Compound, Case, Theory, Remark, Result
α-gallium nitride, "Zn–As defect pair (Zn_Ga–As_N), charge -1, atom: Zn with 3 N at 2.00 Å and 1 As at 2.26 Å, part of the defect", HSE06 ΔSCF on r2SCAN geometries, "such values missed their lab check, which had only other elements", core-level Zn 2p binding-energy shift (relative to Zn on Ga's site at charge -1) 0.16 eV
amorphous Al2O3 film on amorphous InGa3Zn2O8, Zn atom (bonded to 4 O at 1.89 to 2.10 Å; 1.3 Å from the defect's centre; 2.1 Å into the amorphous InGa3Zn2O8 from the interface) at a Ga vacancy with added H (charge -2; 1.6 Å into the amorphous InGa3Zn2O8 from the interface) in a stack, HSE06 ΔSCF, atoms' shifts narrowly missed their lab check; one small model of the interface; includes a wider rearrangement of the stack; atoms move off their sites, core-level Zn 2p binding-energy shift (relative to the mean line inside the amorphous InGa3Zn2O8 without the defect) -0.87 eV